Compound	Case	Theory	Remark	Electric quadrupole coupling constant C_Q of the O-17 nucleus [MHz]	Electric field gradient asymmetry parameter
amorphous form of InGaZnO4	O atom (bonded to 2 In, 1 Ga and 1 Zn at 1.96 to 2.40 Å), defect-free, quenched sample 6	r2SCAN	such values missed their lab check; a learned potential made the glass	2.86	0.23